Simulation summary

harmonic transition-state theory on r2SCAN+rVV10//rev-vdW-DF2 run on reaction MoH2Cp2* → MoHCp2* + H* on Mo(110) precovered with 11.4 NH per nm², periodic surface cell of 1.75 square nanometres (remark: the same calculation in rev-vdW-DF2 missed its lab check on clean surfaces' barriers; may be too fast, as any rise to the separated fragments isn't counted) finished: log10 of the reactive uptake coefficient at 300 °C, excluding site blocking by the layer = -11.5
harmonic transition-state theory on optB88-vdW//rev-vdW-DF2 run on the reaction Ru(cymene)(tmm)* → Ru(cyclo[C(CH(CH3)2)CHCHC(CH2)CHCH])(tmm)* + H* on Ru(0001) precovered with 5.0 H per nm², 1.59 nm² cell, cymene: p-cymene, tmm: trimethylenemethane (remark: the same calculation in rev-vdW-DF2 missed its lab check on clean surfaces' barriers; the search may have missed a lower arrangement of the layer; any barrier to entering the layer is left out; may be too fast, as any rise to the separated fragments isn't counted) finished: log10 of the reactive uptake coefficient at 300 °C, excluding site blocking by the layer = 0.0
harmonic transition-state theory on RPBE//rev-vdW-DF2 run on the reaction CH3OH* → CH2OH* + H* on Rh(111) precovered with 3.0 CH2CHCH2 per nm², 1.01 nm² cell (remark: any barrier to entering the layer is left out) finished: log10 of the reactive uptake coefficient at 300 °C, excluding site blocking by the layer = -14.1